Calculated properties

Crystal & Symmetry & Method & Result \\
\hline
calcium titanium sulfide & Pnma, No. 62 & r²SCAN & abs(C_Q) for Ti 6.53 MHz; highest NQR transition frequency for Ti 1.38 MHz \\
Sr3YZn4 & P4/mmm & r²SCAN & mean Bader effective charge Q_B of Sr 1.23 e; mean Bader effective charge Q_B of Y 1.47 e; mean Bader effective charge Q_B of Zn -1.29 e \\
RbAuO2 & Cmcm, No. 63 & r²SCAN & Rb 4p electron count per atom (filled states) 6.0; centroid of the occupied Rb 4p PDOS (E_VBM = 0) -10.01 eV; Au 5d electron count per atom (filled states) 8.8; centroid of the occupied Au 5d PDOS (E_VBM = 0) -4.13 eV; O 2p electron count per atom (filled states) 5.0; centroid of the occupied O 2p PDOS (E_VBM = 0) -2.88 eV \\
Na3BiPu2S6 & C2/m, No. 12 & HSE & theoretical minimum direct energy gap 2.87 eV \\
VFePt6 & P4/mmm, No. 123 & r²SCAN & imaginary part of the dielectric constant due to interband transitions at 3 eV 22; imaginary part of the dielectric constant due to interband transitions at 5 eV 6.0 \\
TiRuP & Pnma, No. 62 & r²SCAN & average interband contribution to Im(ε) in the 800–2500 nm range 27 \\
Zr6Ir5Cu & Immm, No. 71 & r²SCAN & mean Bader effective charge Q_B of Zr 1.66 e; mean Bader effective charge Q_B of Ir -1.83 e; mean Bader effective charge Q_B of Cu -0.80 e \\
Rb2LiCrBr6 & P-3m1, No. 164 & r2SCAN+U+rVV10 & electron effective mass in the ab plane 1.9 m_e \\
Hf2ZrFe4Si4 & Immm, No. 71 & r²SCAN & abs(C_Q) for Zr 15.7 MHz; highest NQR transition frequency for Zr 4.67 MHz; EFG tensor eigenvalue V_zz for Fe -4.18 ×10²¹ V/m²; EFG asymmetry parameter η at the Fe site 0.22 \\
Ca2ZnRuO6 & C2/m & r²SCAN & Ca-3d N(E_F) per eV per Ca atom 0.060; Zn-3d N(E_F) per eV per Zn atom 0.044; Ru-4d N(E_F) per eV per Ru atom 1.61; O-2p N(E_F) per eV per O atom 0.41 \\
Ba5Al5Si & P-6m2 & r²SCAN & C11 56.8 GPa; C12 15.7 GPa; C13 22.4 GPa; C33 61.9 GPa; C44 17.6 GPa \\
Hf6ZnAl & P4/mmm, No. 123 & r²SCAN & ε_1 at 633 nm -0.48; imaginary part of the dielectric constant at a wavelength of 633 nm 27 \\